DFT results

Crystal & Symmetry & System & Functional & Result \\
\hline
NiSi2P3 & Cm, No. 8 & - & OFR2 & reflectance at 589 nm 38.21 %; refractive index at 589 nm 3.455; extinction coefficient at 589 nm 1.587; refractive index at 193 nm 1.572; extinction coefficient at 193 nm 2.619 \\
MgCu2SiSe4 & Pmn21, No. 31 & +3% biaxial strain in the (010) plane & HSE & theoretical smallest direct gap 1.954 eV \\